First-principles data

Al2Si7C7N2 (P3m1), temperature: 300, grain: 20
functional: r²SCAN
lattice thermal conductivity along the most conductive direction at 300 K (BTE, r2SCAN): 284.93 W/(m·K)
average LTC at 300 K excluding isotope scattering, from r2SCAN Boltzmann transport calculations: 277.07 W/(m·K)
Γ_4ph/Γ_total of heat-carrying phonons at 300 K (r2SCAN, BTE): 1.3 %
Λ_50 at 300 K (phonon BTE, r2SCAN): 236.6 nm
lattice thermal conductivity κ_a at 300 K from r2SCAN BTE calculations: 284.93 W/(m·K)
lattice contribution to the thermal conductivity along b at 300 K (Boltzmann transport, r2SCAN meta-GGA): 284.93 W/(m·K)

HfZrGa6 (I4mm), (0 0 1) face
functional: PBEsol
surface energy σ: 1.41 J/m^2